optB88-vdW//rev-vdW-DF2 run on elementary step SiH₃SiHSiH₃* → SiH₃SiH* + SiH₃* over the Si termination of C49-TiSi₂(021) indexed with a < c < b (remark: not checked against measurements) finished: reaction energy (each species adsorbed separately) = -0.52 eV
ωB97M-V/SMD//B3LYP-D4 run on intermediate in the aqueous cleavage of the Si-O bond of Si(CH3)3-OSiH3 (a cluster model of a low-k organosilicate) by OH⁻, 3 further explicit waters, etchant at 1 mol/L, associative path; at this point: adduct finished: Si-O Wiberg bond order (bond to the leaving group) = 0.36, intrinsic atomic orbital charge on the central Si = 1.51 e, intrinsic atomic orbital charge on the leaving O = -1.02 e
r2SCAN+rVV10 run on (0001)-oriented hexagonal La₂O₃ with a hydroxylated surface carrying 10.0 OH sites per nm², O atom (in CH3O3S; bonded to S, and to 2 La of the surface; accepting an H bond from O) of the adsorbed product of the step OH* + MeSO3H → O3SMe* + H2O, 0.83 nm⁻² coverage (remark: one of several forms of this termination; the surface is metastable, as it has a lower form; the product may have lower forms) finished: bond length O-S = 1.49 Å, shortest bond length O-La (to the surface) = 2.70 Å, longest bond length O-La (to the surface) = 2.73 Å, hydrogen-bond length from H to its acceptor (accepted from O) = 2.20 Å, height above the adsorbate-free surface's top heavy atom = 0.1 Å
r²SCAN run on a-In–Ga–Zn–O with cation ratio In:Ga:Zn = 4:1:1, O atom (bonded to 3 In and 1 Zn; 2.78 Å from the defect) at an O vacancy (charge 0; the missing O was bonded to 3 In and 1 Zn; nearest metals In at 1.9 Å, In at 2.0 Å, In at 2.4 Å, Zn at 2.7 Å and Ga at 3.6 Å) (remark: not checked against measurements; a learned potential made the glass; it may ionize in a larger cell; with the core hole its sign may differ) finished: initial-state O 1s binding-energy shift (relative to its element's mean in the defect-free film) = 0.07 eV, initial-state O 1s binding-energy shift (relative to the same atom without the defect) = 0.27 eV
r2SCAN+rVV10 run on zirconium-doped wurtzite Al₀.₇₅Sc₀.₂₅N (6.25% of the cation sites) with 2.08% compensating cation vacancies, (0001) film, -2% biaxial strain, one Al₃₂Sc₁₂Zr₃N₄₈ SQS, single-domain finished: clamped-ion piezoelectric constant e33 = -0.56 C/m², internal-strain part of the piezoelectric constant e33 = 2.81 C/m², clamped-ion elastic constant C33 = 404 GPa
PBE0-D3(BJ)//ωB97X-D3(BJ) run on gaseous V(OMe)3, name: trimethoxovanadium (remark: the singlet is spin-contaminated, so the true gap may differ much) finished: electronic energy of the singlet relative to the triplet = 0.32 eV
HSE06-D3(BJ)//r2SCAN+rVV10 run on wurtzite CoO(0001) with 5.7 bridging OH per nm² (a model of native cobalt oxide), reaction [C6H6N]* + Hf(NMe2)4 → NMe2* + [C6H6N]Hf(NMe2)3 (Hf(NMe2)4 = tetrakis(dimethylamido)hafnium) at a full inhibitor layer of aniline (bound by aniline + OH* → C6H6N* + H2O; 3.6 per nm²), less one molecule per cell,, supercell area of 1.40 nm² (remark: not checked against measurements; in the adsorbed product the ligand only bridges to the surface) finished: reaction energy (from the separated reactants to the adsorbed products) = -1.16 eV
B2GP-PLYP-D3(BJ)//ωB97X-D3(BJ) run on gas-phase ion-pair process e⁻ + TaCl₄(O₂CH) → TaCl₄⁺ + O₂CH⁻ + e⁻ (remark: not checked against measurements) finished: thermochemical threshold energy at 0 K = 7.93 eV
r2SCAN+rVV10 run on bare (100) face of TiN, reaction [C4H9S]* + Mo(NMe2)4 → NMe2* + [C4H9S]Mo(NMe2)3 (Mo(NMe2)4 = tetrakis(dimethylamido)molybdenum) at a full inhibitor layer of butanethiol (bound by BuSH → C4H9S* + ½ H2; 5.6 per nm²), supercell area of 1.78 nm² (remark: not checked against measurements; from a constrained structure, not a true saddle; its electronic state is in doubt; the reference layer relaxed to a lower form) finished: transition-state energy (relative to the separated reactants) = 6.42 eV, activation barrier (from the adsorbed state) = 7.00 eV
rev-vdW-DF2 run on adsorbed layer of NH₂ on Si-terminated CoSi₂(111), A = 1.12 nm² (remark: not checked against measurements; the surface itself rearranges) finished: mean formation energy per adsorbate (9.9 per nm², against NH3(g) and H2(g)) = -0.60 eV, mean formation energy per adsorbate (11.7 per nm², against NH3(g) and H2(g)) = -0.54 eV, mean formation energy per adsorbate (12.6 per nm², against NH3(g) and H2(g)) = -0.44 eV, mean formation energy per adsorbate (16.1 per nm², against NH3(g) and H2(g)) = 0.00 eV
harmonic transition-state theory on optB88-vdW//rev-vdW-DF2 run on reaction Ti(N(CH3)2)* + H* → Ti* + HN(CH3)2* on Si-terminated TiSi(210) (axes b < c < a) (remark: the same calculation in rev-vdW-DF2 missed its lab check on barriers; the saddle is only one stage's, and another may be higher; DFT didn't follow the whole path) finished: log10 of the forward rate constant in s⁻¹ (200 °C, per site at unit coverages) = -3.4, log10 of the forward rate constant in s⁻¹ (300 °C, per site at unit coverages) = -0.6, log10 of the forward rate constant in s⁻¹ (400 °C, per site at unit coverages) = 1.4, log10 of the backward rate constant in s⁻¹ (300 °C, per site at unit coverages) = 5.8
HSE06 ΔSCF on r2SCAN+rVV10 geometries run on amorphous Al₂O₃ with 7.2 F atoms/nm², Cl atom (in Cl3Hf; bonded to Hf; Cl-Hf 2.32 Å; one of 2 alike) of reacted HfCl4 (split into Cl3Hf (on F and O) and Cl (on Al)), 0.90 nm⁻² coverage (remark: not checked against measurements; one small patch, and a learned potential made the glass; the surface is metastable, as it has a lower form; other products may be lower) finished: core-level Cl 2p3/2 binding-energy shift (relative to Cl bonded to Hf in gaseous HfCl4) = -1.08 eV
ωB97X-D3(BJ) run on gaseous Rh(Me-amd)(CO)2⁺, doublet, cation of: dicarbonyl(N,N'-dimethylacetamidinato)rhodium finished: Rh-N distance (center to ligand) = 2.042 Å, Rh-C distance (center to ligand) = 1.913 Å, C-Rh-C angle = 90 degrees, smallest C-Rh-N angle = 103 degrees, largest C-Rh-N angle = 167 degrees, N-Rh-N angle = 64 degrees
transition-state theory on r2SCAN+rVV10 run on hydroxylated monoclinic HfO₂(1̄11) with 2.3 terminal and 2.3 bridging OH/nm², reaction O-H* + Hf(MeCp)2Me(OMe) → O-Hf(MeCp)2(OMe)* + CH4 (first ligand exchange), surface supercell of 1.31 nm² (remark: this method missed its lab check on barriers; a higher saddle may lie on the way; other bonds change too) finished: log10 of the rate constant of crossing the barrier in s⁻¹ (from the adsorbed state, 100 °C) = 5.2, log10 of the rate constant of crossing the barrier in s⁻¹ (from the adsorbed state, 200 °C) = 6.9, log10 of the rate constant of crossing the barrier in s⁻¹ (from the adsorbed state, 300 °C) = 8.0, log10 of the rate constant of crossing the barrier in s⁻¹ (from the adsorbed state, 400 °C) = 8.8
r²SCAN run on monoclinic InGaZnO₄ (IGZO) [P2/m, no. 10], Si–vacancy complex (SiGa–VZn), Ga and Zn ordered in rows, charge -1, C1 symmetry, local vibrational mode: the 3rd highest of 4, mainly a stretch of O-Si finished: share of the mode's kinetic energy (on an O 1.68 Å from the defect's Si) = 0.57, share of the mode's kinetic energy (on an O 1.67 Å from the defect's Si) = 0.18, share of the mode's kinetic energy (on the defect's Si) = 0.12, share of the mode's kinetic energy (on an O 1.62 Å from the defect's Si) = 0.05, share of the mode's kinetic energy (on an O 1.65 Å from the defect's Si) = 0.04
r2SCAN+rVV10 run on otherwise H-passivated Ge(111) surface, reaction Br* + H* → HBr(g) (recombinative desorption) at two neighbouring top atoms (Ge-Br and Ge-H), surface supercell of 1.25 nm² (remark: not checked against measurements) finished: reaction energy (to the separated products) = 2.59 eV
r2SCAN-D4//ωB97X-D3(BJ) run on gas-phase DEA channel Mn(OH)₂ + e⁻ → Mn(OH)⁻ + OH (remark: not checked against measurements) finished: thermochemical threshold energy at 0 K = 3.53 eV
PBEsol ΔSCF on r2SCAN+rVV10 geometries run on clean Si(100)-p(2×2) surface with asymmetric dimers, C atom (bonded to 2 O and C, and to Si of the surface) of intact adsorbed EtCOOH, 0.85 nm⁻² coverage finished: core-level C 1s binding energy (from the vacuum level of the adsorbate-free surface, calibrated to one measured line) = 291.65 eV
HSE06 run on amorphous InZnO_x (In/Zn = 5/1), O vacancy holding two H (charge +1; as two H on metals; the missing O was bonded to 4 In and 1 Zn; nearest metals Zn at 1.9 Å, In at 2.4 Å, In at 2.6 Å, In at 2.8 Å and In at 2.8 Å) (remark: not checked against measurements; a learned potential made the glass; the structure isn't a minimum in HSE06) finished: energy relative to the mean of the two neighbouring charge states (positive if this form is never stable) = 2.23 eV
r2SCAN + one-dimensional multiphonon theory with HSE06 coupling run on monoclinic zirconium dioxide [P2₁/c, no. 14], O vacancy (VO), at the O site with 4 Zr neighbors (average distance 2.21 Å), spin moment 1 μB in the +1 charge state and 0 μB in the 0 charge state, with the +1 charge state in a metastable structure (remark: other routes probably dominate; near or past the s-wave limit, so it only shows fast capture; such values missed their lab check badly, and real capture can be far faster) finished: direct multiphonon capture cross-section at 300 K (electron capture at charge +1) = 2.6e-14 cm²
r2SCAN-D4//ωB97X-D3(BJ) run on gas-phase dissociation TaMeCl2 → TaMeCl + Cl (remark: not checked against measurements; a ground state's spin is unsure) finished: bond dissociation energy at 0 K = 5.18 eV
ωB97M-V//ωB97X-D3(BJ) run on gas-phase dissociative electron attachment e⁻ + SiMe3(NHSiMe3) → SiMe2(NHSiMe3)⁻ + CH3 (remark: not checked against measurements) finished: thermochemical threshold energy at 0 K = 2.93 eV
r2SCAN+rVV10 run on Mg/Ge co-substituted wurtzite GaN with cation-site fractions of 25% Mg and 25% Ge, no applied stress, one SQS realization with cell contents Ga₂₄Mg₁₂Ge₁₂N₄₈, uniformly poled (one domain) (remark: not checked against measurements) finished: piezoelectric constant e33 = 0.95 C/m², piezoelectric constant e31 = -0.44 C/m², piezoelectric constant e15 = -0.30 C/m², piezoelectric constant e31,f of a clamped film = -0.71 C/m²
rev-vdW-DF2 run on AlH(CH₃) adsorbed on Al-terminated RuAl(100) precovered with 22.3 Ru per nm², A = 1.07 nm² (remark: a bond is so stretched that an adsorbate may be little more than its pieces; the program warned about an electronic state; the layer is metastable) finished: shortest bond from adsorbate Al to surface Ru = 2.51 Å, shortest bond from adsorbate C to surface Ru = 2.18 Å, shortest bond from adsorbate H to surface Ru = 1.65 Å, Al-C bond length within the adsorbate = 2.28 Å, longest C-H bond length within the adsorbate = 1.13 Å